Computed values

monoclinic Hg$_{2}$MnZnS$_{2}$Se$_{2}$ (Cm) by DFT-HSE06 (remark: not the ground state) -> mean distance from Zn to its 4 nearest neighbours 2.445 Å, mean distance from Mn to its 4 nearest neighbours 2.498 Å